First-principles data

Formula & Space group & Method & Result \\
\hline
orthorhombic Ti₂GeO₆ & Pnnm & HSE06 & calculated band gap E_g 3.33 eV \\
hexagonal W₃TeS₅ & P-62m & r²SCAN & r2SCAN-calculated ε_inf 11.23 \\